First-principles data

compound	system	method	result
aqueous [CeF2(H2O)6]⁺	dodecahedral, doublet	ωB97M-V/SMD//B3LYP-D4 with no outer waters	intrinsic atomic orbital charge on Ce 1.40 e; mean intrinsic atomic orbital charge per F ligand -0.61 e; mean intrinsic atomic orbital charge per water ligand 0.14 e; intrinsic atomic orbital charge on the most positive H 0.425 e; spin population on Ce 1.01
aqueous [Ce(OH)(H2O)7]³⁺	dodecahedral, singlet	ωB97M-V/SMD//B3LYP-D4 with no outer waters	intrinsic atomic orbital charge on Ce 1.51 e; mean intrinsic atomic orbital charge per water ligand 0.23 e; intrinsic atomic orbital charge on the hydroxide ligand -0.12 e; intrinsic atomic orbital charge on the most positive H 0.441 e
aqueous [Ce(OH)3(H2O)4]⁺	pentagonal bipyramidal, singlet	ωB97M-V/SMD//B3LYP-D4 with no outer waters	intrinsic atomic orbital charge on Ce 1.35 e; mean intrinsic atomic orbital charge per water ligand 0.17 e; mean intrinsic atomic orbital charge per hydroxide ligand -0.34 e; intrinsic atomic orbital charge on the most positive H 0.431 e
[CeCl(OH)(H2O)6]+ in aqueous media	dodecahedral, doublet	ωB97M-V/SMD//B3LYP-D4 with no outer waters	intrinsic atomic orbital charge on Ce 1.35 e; intrinsic atomic orbital charge on the Cl ligand -0.69 e; mean intrinsic atomic orbital charge per water ligand 0.14 e; intrinsic atomic orbital charge on the hydroxide ligand -0.50 e; intrinsic atomic orbital charge on the most positive H 0.428 e; spin population on Ce 1.01